Q: What does r²SCAN give for Hf3WGe3Si5 in P2?
A: The volume is 16 Å³/atom.

Q: What does GGA-PBEsol give for a 2D slab of WNbS$_4$ (in-plane uniaxial ε = +2%, ⊥ shortest lattice translation)?
A: The density of states within about 0.2 eV of the Fermi level is 0.445 states/eV per atom, the energy relative to the unstrained cell is 3.943 meV/atom and the uniaxial stress, positive in tension is 2.274 N/m.